Calculated properties

dissociative attachment process e + PtO3 → O⁻ + PtO2 in the gas phase by ωB97M-V//ωB97X-D3(BJ) (remark: not checked against measurements) -> thermochemical threshold energy at 0 K 0.87 eV
gas-phase dissociative electron attachment e⁻ + GeCl3(SMe) → GeCl3⁻ + SMe by ωB97M-V//ωB97X-D3(BJ) (remark: not checked against measurements) -> thermochemical threshold energy at 0 K -0.85 eV
gas-phase dissociative ionization e⁻ + In(NMe3) → In⁺ + NMe3 + 2 e⁻ by B2GP-PLYP-D3(BJ)//ωB97X-D3(BJ) (remark: not checked against measurements) -> thermochemical threshold energy at 0 K 6.19 eV
the gas-phase dissociative electron attachment e⁻ + InMe2(OSiMe3) → InMe2 + OSiMe3⁻ by r2SCAN-D4//ωB97X-D3(BJ) (remark: not checked against measurements) -> thermochemical threshold energy at 0 K 1.22 eV